Calculated properties

crystal, symmetry, theory, shear modulus [GPa], Young's modulus [GPa]
CaDy2Ta2WN6, C2221, r2SCAN, 177, 434
VNi2Ga2, P-3m1, PBEsol, 56, 149
lead magnesium sulfide Pb4MgS5, "R-3m, No. 166", r2SCAN+rVV10, 32, 82
YTe2, P4/nmm, r2SCAN+rVV10, 28, 73
sodium indium sulfide NaInS2, "R-3m, No. 166", r2SCAN, 33, 82
magnesium iron rhodium oxide MgFeRhO4, "Imma, No. 74", r2SCAN+U, 72, 191
Cu9Sc5Se12, Pm, r2SCAN+rVV10, 34, 88
Tm3CaHO2F6, "P21/m, No. 11", r2SCAN, 43.9, 115
mercury rhenium selenide Hg3Re8Se16, "P-1, No. 2", r2SCAN+rVV10, 24, 62
Ir3Rh2AgSb4Te2Se6, "P-3, No. 147", LDA, 66, 171
potassium calcium copper hydride KCaCu2H6, "Fm-3m, No. 225", r2SCAN, 45, 112
CuPN2, "I-4m2, No. 119", r2SCAN, 69, 186